Calculated properties

1. substitutional N at the O site in low-density amorphous InGaZnO₄ (ρ = 5.53 g/cm³), O site, d(O–In) = 2.13, 2.16, 2.22, 2.34 Å in the pristine structure: r2SCAN meta-GGA (remark: a learned potential made the glass; not checked against measurements, and a related check on crystals missed; a single hole may be bound too weakly; one site in one model) (+/0) thermodynamic transition level below the conduction band edge 0.77 eV, (0/-) thermodynamic transition level below the conduction band edge 0.67 eV, (+/0) thermodynamic transition level above the valence band edge 0.48 eV, (0/-) thermodynamic transition level above the valence band edge 0.58 eV
2. free-standing hexagonal BN monolayer with one B atom replaced by Cd: rev-vdW-DF2 (remark: the conduction band edge is a weakly bound state; such values missed their lab check) (+/0) thermodynamic transition level below the conduction band edge 4.71 eV, (0/-) thermodynamic transition level below the conduction band edge 2.69 eV
3. amorphous indium gallium zinc oxide (In:Ga:Zn = 4:2:3 in atomic ratio) with interstitial oxygen, site that forms a peroxide in charge state 0, with one O bonded to Zn at 1.91 Å and In at 2.18 Å and the other to In at 2.22, 2.28 and 2.31 Å: HSE06 hybrid DFT (remark: a learned potential made the glass; not checked against measurements, and a related check on crystals missed; the RPA puts such levels lower in energy; one site in one model) (0/2-) thermodynamic transition level below the conduction band edge 1.08 eV
4. substitutional N on the O site in amorphous In-Zn-O (In:Zn = 5:1), on a threefold-coordinated O site with In neighbors at 2.09, 2.14 and 2.19 Å in the pristine host: r2SCAN meta-GGA (remark: a learned potential made the glass; not checked against measurements, and a related check on crystals missed; a single hole may be bound too weakly; one site in one model) (+/0) thermodynamic transition level below the conduction band edge -0.24 eV, (0/-) thermodynamic transition level below the conduction band edge -0.16 eV, (+/0) thermodynamic transition level above the valence band edge 1.10 eV, (0/-) thermodynamic transition level above the valence band edge 1.03 eV
5. N on O's site in amorphous In-Ga-Zn oxide (In:Ga:Zn = 2:3:1), at an O site originally bonded to Ga at 1.91 Å, Zn at 1.95 Å, Zn at 1.98 Å, In at 2.20 Å: HISS (remark: a learned potential made the glass; not checked against measurements, and a related check on crystals missed; a single hole may be bound too weakly; one site in one model) (0/-) thermodynamic transition level below the conduction band edge 2.01 eV, (0/-) thermodynamic transition level above the valence band edge 1.65 eV